Relaxed structures from a DFT study of Mn on B's site at the B core of the 30° Shockley partial in BP (F-43m)

They can include metastable forms and reference structures, such as a clean host or a free molecule. Learned potentials proposed many of the starting structures, and made any amorphous part.

The defect in the perfect supercell (B287MnP288, charge +1, net moment 3 μB), relaxed in r2SCAN:
576
Lattice="16.6672 -15.714 0 16.6672 15.714 0 0 0 12.8304" pbc="T T T"
P 16.667 -13.749 -0.001
B 18.519 -13.096 0
P 18.518 -11.132 0
B 14.816 -10.474 -0.001
B 20.371 -10.479 0.001
P 9.26 -8.508 -0.001
P 14.815 -8.511 -0.001
P 20.367 -8.515 0.001
B 11.112 -7.855 -0.001
B 16.668 -7.857 0
B 22.221 -7.86 0.003
P 11.111 -5.892 -0.001
P 16.665 -5.893 0
P 22.199 -5.895 0.006
B 7.408 -5.237 0
B 12.963 -5.239 0
B 18.516 -5.237 0
B 24.054 -5.228 0.021
P 7.408 -3.274 0
P 12.963 -3.276 0
P 18.516 -3.273 -0.001
P 29.624 -3.276 0.001
B 3.704 -2.619 0
B 9.259 -2.621 0
B 14.815 -2.622 0
B 25.902 -2.574 0.015
P 3.703 -0.656 0
P 9.259 -0.658 0.001
P 14.816 -0.659 0.001
P 25.913 -0.613 0.006
B 0.001 0 -0.001
B 5.555 -0.003 0
B 11.112 -0.006 0.001
B 16.667 -0.002 0
P 5.554 1.96 0.001
P 11.113 1.957 0.003
P 16.668 1.961 0.001
B 7.407 2.611 0.002
B 12.967 2.606 0.003
B 18.519 2.619 0
P 7.406 4.572 0.004
P 12.971 4.566 0.009
P 18.52 4.583 0.001
B 9.26 5.222 0.007
B 14.819 5.229 0.004
B 20.371 5.24 0
P 9.262 7.182 0.015
P 14.824 7.193 0.007
P 20.372 7.203 0
B 16.672 7.854 0.003
B 22.223 7.86 -0.001
P 16.675 9.818 0.004
P 22.224 9.823 0
B 13.015 10.466 0.024
B 18.524 10.476 0.001
P 18.519 12.44 0
B 11.145 7.748 0.056
P 11.24 9.657 0.203
B 15.741 -13.094 1.603
P 15.741 -11.13 1.603
P 21.296 -11.134 1.605
B 12.038 -10.472 1.603
B 17.593 -10.477 1.604
P 12.037 -8.509 1.603
P 17.591 -8.513 1.604
P 23.147 -8.517 1.607
B 8.334 -7.854 1.603
B 13.89 -7.856 1.603
B 19.443 -7.858 1.605
P 8.334 -5.891 1.603
P 13.889 -5.893 1.603
P 19.437 -5.894 1.605
P 24.999 -5.903 1.61
B 10.186 -5.238 1.603
B 15.74 -5.239 1.603
B 21.286 -5.235 1.611
B 26.849 -5.246 1.644
P 4.63 -3.274 1.603
P 10.185 -3.275 1.604
P 15.74 -3.276 1.604
P 21.29 -3.27 1.603
P 26.857 -3.274 1.592
B 6.482 -2.62 1.604
B 12.037 -2.622 1.604
B 17.591 -2.619 1.603
B 23.141 -2.612 1.602
B 28.704 -2.617 1.601
P 0.927 -0.654 1.603
P 6.481 -0.657 1.604
P 12.038 -0.659 1.605
P 17.592 -0.656 1.603
P 28.704 -0.65 1.6
P 23.143 -0.645 1.601
B 2.778 -0.001 1.603
B 8.333 -0.005 1.605
B 13.89 -0.007 1.605
B 19.442 0.001 1.603
B 24.99 0.023 1.609
B 30.556 0.002 1.601
P 2.777 1.963 1.604
P 8.333 1.957 1.606
P 13.892 1.955 1.608
P 19.444 1.965 1.603
P 24.996 1.982 1.604
P 30.556 1.967 1.602
B 4.63 2.616 1.605
B 10.186 2.607 1.608
B 15.742 2.614 1.606
B 21.295 2.623 1.602
B 26.851 2.627 1.602
P 10.189 4.567 1.613
P 15.745 4.577 1.608
P 21.296 4.587 1.603
P 26.852 4.59 1.602
B 6.481 5.232 1.606
B 12.053 5.19 1.63
B 17.595 5.236 1.606
B 23.147 5.244 1.602
P 12.064 7.133 1.647
P 17.597 7.199 1.607
P 23.149 7.207 1.603
B 8.333 7.847 1.61
B 13.901 7.84 1.616
B 19.447 7.858 1.605
P 13.926 9.81 1.629
P 19.449 9.821 1.605
B 15.765 10.474 1.616
B 21.299 10.477 1.604
P 15.744 12.439 1.605
B 17.595 13.095 1.603
P 16.667 -13.749 3.207
B 18.519 -13.096 3.207
P 12.963 -11.128 3.206
P 18.518 -11.132 3.208
B 14.815 -10.475 3.207
B 20.37 -10.478 3.208
P 9.26 -8.508 3.206
P 14.815 -8.512 3.207
P 20.369 -8.514 3.208
B 11.111 -7.855 3.207
B 16.666 -7.857 3.207
B 22.221 -7.859 3.209
P 11.111 -5.892 3.207
P 16.664 -5.894 3.207
P 22.218 -5.894 3.208
B 7.409 -5.237 3.207
B 12.963 -5.239 3.207
B 18.515 -5.238 3.208
B 24.071 -5.239 3.208
P 7.408 -3.274 3.208
P 12.963 -3.276 3.208
P 18.516 -3.274 3.207
P 24.073 -3.273 3.201
P 29.632 -3.274 3.206
B 3.705 -2.618 3.208
B 9.259 -2.621 3.208
B 14.815 -2.623 3.208
B 20.366 -2.616 3.206
B 25.925 -2.617 3.197
P 3.704 -0.655 3.208
P 9.259 -0.659 3.209
P 14.816 -0.66 3.209
P 20.367 -0.652 3.206
P 31.483 -0.653 3.205
P 25.924 -0.648 3.2
B 0 0 3.206
B 5.556 -0.002 3.208
B 11.112 -0.007 3.21
B 16.666 -0.003 3.208
B 22.218 0.006 3.205
B 27.777 0.004 3.203
P 5.555 1.962 3.209
P 11.113 1.955 3.212
P 16.668 1.961 3.209
P 22.22 1.97 3.205
P 27.778 1.969 3.204
B 7.408 2.614 3.209
B 12.969 2.599 3.219
B 18.518 2.619 3.207
B 24.07 2.631 3.206
B 29.63 2.622 3.205
P 7.408 4.578 3.21
P 12.975 4.554 3.226
P 18.521 4.582 3.209
P 24.073 4.593 3.206
B 9.261 5.229 3.212
B 14.821 5.227 3.215
B 20.371 5.24 3.207
B 25.926 5.243 3.206
P 9.261 7.193 3.214
P 14.826 7.192 3.218
P 20.373 7.204 3.208
B 11.115 7.841 3.22
B 16.675 7.853 3.213
B 22.223 7.861 3.207
P 11.119 9.811 3.236
P 16.682 9.818 3.217
P 22.224 9.824 3.207
B 12.97 10.474 3.214
B 18.528 10.476 3.212
P 18.521 12.44 3.208
B 14.817 13.095 3.206
B 15.741 -13.094 4.81
P 15.741 -11.13 4.81
P 21.296 -11.133 4.812
B 12.037 -10.473 4.809
B 17.593 -10.476 4.811
P 12.037 -8.51 4.81
P 17.592 -8.513 4.811
P 23.148 -8.515 4.813
B 8.334 -7.854 4.81
B 13.889 -7.857 4.811
B 19.444 -7.857 4.811
P 8.334 -5.891 4.811
P 13.888 -5.893 4.811
P 19.441 -5.893 4.81
P 24.999 -5.895 4.811
B 10.186 -5.238 4.811
B 15.739 -5.239 4.811
B 21.293 -5.237 4.809
B 26.849 -5.236 4.818
P 4.631 -3.273 4.811
P 10.185 -3.275 4.812
P 15.739 -3.276 4.811
P 21.294 -3.272 4.808
P 26.852 -3.27 4.803
B 6.482 -2.619 4.811
B 12.037 -2.623 4.812
B 17.59 -2.619 4.81
B 23.146 -2.616 4.805
B 28.704 -2.616 4.807
P 0.927 -0.654 4.81
P 6.482 -0.656 4.812
P 12.038 -0.66 4.813
P 17.591 -0.656 4.811
P 28.704 -0.651 4.807
P 23.146 -0.65 4.806
B 2.778 0 4.811
B 8.334 -0.003 4.812
B 13.891 -0.01 4.815
B 19.441 0.002 4.809
B 24.997 0.008 4.802
B 30.556 0.002 4.808
P 13.894 1.95 4.818
P 2.778 1.964 4.811
P 8.334 1.96 4.813
P 19.443 1.966 4.81
P 24.998 1.974 4.805
P 30.556 1.967 4.809
B 4.63 2.617 4.812
B 10.186 2.612 4.815
B 15.743 2.612 4.814
B 21.294 2.624 4.808
B 26.851 2.624 4.807
P 10.187 4.575 4.816
P 15.747 4.576 4.816
P 21.296 4.588 4.81
P 26.852 4.588 4.808
B 6.481 5.235 4.813
B 12.041 5.225 4.819
B 17.596 5.235 4.814
B 23.146 5.248 4.808
P 12.043 7.191 4.822
P 17.599 7.199 4.815
P 23.148 7.209 4.809
B 8.333 7.854 4.814
B 13.893 7.852 4.818
B 19.449 7.858 4.813
P 13.897 9.818 4.816
P 19.452 9.821 4.814
B 15.748 10.476 4.815
B 21.301 10.478 4.812
P 15.744 12.441 4.811
B 17.595 13.096 4.811
P 16.667 -13.749 6.414
B 18.519 -13.095 6.415
P 12.963 -11.127 6.413
P 18.519 -11.131 6.415
B 14.816 -10.475 6.414
B 20.371 -10.477 6.415
P 9.26 -8.507 6.413
P 14.815 -8.511 6.414
P 20.369 -8.513 6.415
B 11.112 -7.855 6.414
B 16.667 -7.857 6.414
B 22.221 -7.857 6.415
P 11.111 -5.892 6.415
P 16.663 -5.894 6.413
P 22.217 -5.893 6.412
B 7.409 -5.237 6.415
B 12.963 -5.239 6.415
B 18.513 -5.237 6.411
B 24.069 -5.235 6.411
P 7.408 -3.274 6.415
P 12.963 -3.276 6.416
P 18.515 -3.274 6.412
P 24.071 -3.269 6.409
P 29.632 -3.27 6.411
B 3.705 -2.618 6.415
B 9.26 -2.621 6.415
B 14.815 -2.623 6.416
B 20.365 -2.615 6.409
B 25.922 -2.608 6.401
P 3.704 -0.655 6.415
P 9.26 -0.658 6.416
P 14.816 -0.661 6.417
P 20.366 -0.651 6.411
P 31.483 -0.652 6.412
P 25.922 -0.64 6.404
B 0.001 0.001 6.414
B 5.556 -0.001 6.415
B 11.112 -0.006 6.417
B 16.667 -0.003 6.416
B 22.216 0.007 6.407
B 27.776 0.007 6.408
P 5.556 1.962 6.415
P 11.113 1.957 6.417
P 16.669 1.96 6.417
P 22.22 1.972 6.41
P 27.778 1.972 6.41
B 7.408 2.615 6.416
B 12.966 2.607 6.418
B 18.519 2.618 6.415
B 24.068 2.637 6.403
B 29.63 2.623 6.412
P 7.408 4.579 6.417
P 12.969 4.569 6.418
P 18.521 4.582 6.417
P 24.071 4.596 6.408
B 9.26 5.232 6.418
B 14.819 5.231 6.419
B 20.372 5.24 6.415
B 25.926 5.244 6.411
P 9.259 7.197 6.417
P 14.822 7.196 6.418
P 20.373 7.204 6.416
B 11.112 7.851 6.423
B 16.672 7.855 6.418
B 22.224 7.861 6.415
P 11.116 9.819 6.404
P 16.676 9.819 6.415
P 22.225 9.823 6.416
B 12.966 10.478 6.418
B 18.525 10.477 6.416
P 18.521 12.441 6.415
B 14.817 13.097 6.413
B 15.742 -13.093 8.017
P 15.741 -11.129 8.018
P 21.296 -11.133 8.019
B 12.038 -10.471 8.016
B 17.593 -10.476 8.018
P 12.038 -8.508 8.017
P 17.592 -8.512 8.018
P 23.147 -8.515 8.018
B 8.334 -7.854 8.018
B 13.89 -7.856 8.018
B 19.444 -7.857 8.017
P 8.334 -5.891 8.019
P 13.889 -5.893 8.018
P 19.435 -5.893 8.014
P 24.994 -5.896 8.011
B 10.186 -5.238 8.019
B 15.74 -5.239 8.018
B 21.282 -5.233 8.007
B 26.841 -5.225 7.996
P 4.63 -3.273 8.019
P 10.185 -3.275 8.019
P 15.74 -3.276 8.019
P 21.287 -3.268 8.012
P 26.85 -3.254 8.003
B 6.482 -2.62 8.019
B 12.037 -2.622 8.02
B 17.591 -2.62 8.017
B 23.137 -2.607 8.007
B 28.703 -2.61 8.011
P 0.927 -0.653 8.017
P 6.482 -0.656 8.019
P 12.038 -0.659 8.02
P 17.592 -0.656 8.018
P 23.141 -0.64 8.009
P 28.704 -0.644 8.012
B 2.779 0 8.018
B 8.334 -0.004 8.02
B 13.89 -0.006 8.02
B 19.442 0.001 8.016
B 24.983 0.044 7.989
B 30.557 0.005 8.015
P 2.778 1.964 8.018
P 8.334 1.959 8.02
P 13.892 1.956 8.021
P 19.444 1.965 8.018
P 24.991 1.994 8.002
P 30.557 1.969 8.016
B 4.63 2.617 8.019
B 10.186 2.611 8.021
B 15.742 2.614 8.021
B 21.295 2.623 8.016
B 26.85 2.63 8.011
P 10.187 4.574 8.02
P 15.745 4.578 8.022
P 21.297 4.587 8.018
P 26.852 4.592 8.015
B 6.481 5.235 8.02
B 12.043 5.217 8.021
B 17.595 5.236 8.02
B 23.147 5.244 8.016
P 12.05 7.176 8.012
P 17.597 7.2 8.021
P 23.149 7.207 8.018
B 8.332 7.854 8.019
B 13.895 7.851 8.024
B 19.447 7.858 8.02
P 13.91 9.816 8.009
P 19.449 9.821 8.02
B 15.756 10.478 8.018
B 21.299 10.477 8.019
P 15.745 12.442 8.016
B 17.596 13.097 8.018
P 11.181 9.756 9.492
P 16.668 -13.747 9.621
B 18.52 -13.095 9.622
P 12.964 -11.124 9.62
P 18.518 -11.131 9.622
B 14.817 -10.473 9.621
B 20.371 -10.478 9.623
P 9.26 -8.508 9.621
P 14.815 -8.51 9.622
P 20.367 -8.514 9.622
B 11.112 -7.855 9.622
B 16.668 -7.856 9.622
B 22.222 -7.858 9.621
P 11.112 -5.892 9.622
P 16.665 -5.893 9.622
P 22.194 -5.891 9.609
B 7.409 -5.237 9.623
B 12.963 -5.239 9.623
B 18.516 -5.237 9.621
B 24.044 -5.222 9.594
P 7.408 -3.274 9.623
P 12.963 -3.276 9.623
P 18.516 -3.273 9.621
P 24.058 -3.252 9.61
P 29.632 -3.263 9.613
B 3.704 -2.619 9.623
B 9.26 -2.621 9.623
B 14.815 -2.622 9.623
B 20.366 -2.616 9.619
B 25.884 -2.523 9.552
P 3.704 -0.655 9.622
P 9.26 -0.658 9.623
P 14.816 -0.659 9.624
P 20.367 -0.651 9.62
P 25.902 -0.585 9.581
P 31.485 -0.648 9.619
B 0.002 0.002 9.621
B 5.556 -0.002 9.623
B 11.112 -0.005 9.624
B 16.667 -0.003 9.623
B 22.218 0.008 9.617
B 27.775 0.018 9.611
P 5.555 1.961 9.623
P 11.113 1.958 9.625
P 16.668 1.961 9.624
P 22.22 1.972 9.619
P 27.779 1.98 9.616
B 7.408 2.613 9.624
B 12.966 2.608 9.625
B 18.519 2.619 9.622
B 24.07 2.631 9.616
B 29.632 2.627 9.619
P 7.406 4.576 9.623
P 12.969 4.569 9.626
P 18.521 4.583 9.624
P 24.073 4.593 9.62
B 9.26 5.228 9.625
B 14.819 5.231 9.626
B 20.371 5.24 9.622
B 25.926 5.243 9.62
P 9.257 7.191 9.619
P 14.822 7.195 9.626
P 20.373 7.203 9.623
B 11.121 7.816 9.624
B 16.672 7.854 9.625
B 22.223 7.86 9.622
P 16.675 9.819 9.624
P 22.224 9.823 9.623
B 12.995 10.483 9.622
B 18.524 10.476 9.623
P 18.52 12.44 9.623
B 14.819 13.099 9.619
B 15.746 -13.089 11.225
P 15.743 -11.126 11.225
P 21.292 -11.138 11.227
B 12.038 -10.472 11.225
B 17.595 -10.475 11.226
P 12.038 -8.509 11.225
P 17.593 -8.511 11.226
P 23.133 -8.532 11.229
B 8.334 -7.854 11.226
B 13.89 -7.856 11.226
B 19.445 -7.856 11.226
P 8.334 -5.891 11.226
P 13.889 -5.893 11.226
P 19.439 -5.893 11.226
P 24.839 -5.95 11.211
B 10.186 -5.238 11.226
B 15.74 -5.239 11.226
B 21.291 -5.233 11.225
P 4.63 -3.274 11.226
P 10.185 -3.275 11.227
P 15.74 -3.276 11.226
P 21.29 -3.268 11.223
P 26.81 -2.996 11.162
B 6.482 -2.62 11.227
B 12.037 -2.622 11.227
B 17.591 -2.619 11.226
B 23.14 -2.608 11.22
B 28.728 -2.582 11.216
P 0.925 -0.655 11.225
P 6.481 -0.657 11.227
P 12.038 -0.659 11.228
P 17.592 -0.656 11.226
P 23.142 -0.643 11.221
P 28.716 -0.618 11.22
B 2.777 -0.002 11.226
B 8.334 -0.004 11.227
B 13.89 -0.006 11.227
B 19.443 0.001 11.225
B 24.991 0.02 11.217
B 30.568 0.018 11.223
P 2.776 1.962 11.226
P 8.334 1.959 11.228
P 13.892 1.956 11.229
P 19.444 1.966 11.226
P 24.995 1.981 11.222
P 30.561 1.978 11.224
B 4.628 2.613 11.227
B 10.186 2.611 11.229
B 15.742 2.614 11.228
B 21.295 2.623 11.224
B 26.851 2.627 11.223
P 10.188 4.575 11.23
P 15.745 4.577 11.229
P 21.297 4.587 11.226
P 26.852 4.59 11.224
B 6.478 5.222 11.229
B 12.044 5.219 11.232
B 17.595 5.236 11.228
B 23.147 5.244 11.225
P 12.053 7.178 11.238
P 17.597 7.2 11.229
P 23.149 7.207 11.226
B 8.329 7.822 11.232
B 13.897 7.846 11.232
B 19.447 7.857 11.227
P 13.903 9.809 11.232
P 19.449 9.821 11.227
B 15.75 10.473 11.228
B 21.299 10.477 11.226
P 15.74 12.439 11.225
B 17.593 13.094 11.226
Mn 26.902 -5.163 11.326
P 12.964 -11.126 12.829
P 24.062 -3.26 12.825
B 20.367 -2.616 12.829
P 20.368 -0.652 12.829
P 31.482 -0.652 12.828
B 22.218 0.006 12.828
B 27.778 0.012 12.829
P 22.22 1.971 12.828
P 27.778 1.976 12.828
B 24.071 2.629 12.828
B 29.632 2.625 12.828
P 24.073 4.592 12.829
B 25.926 5.243 12.829
B 14.813 13.093 12.828
